First-principles data

| formula | symmetry | functional | volume [Å³ per atom] |
|---|---|---|---|
| Ir4 La2 Mn1 P3 | P-4m2 | DFT (r2SCAN) | 17.2 |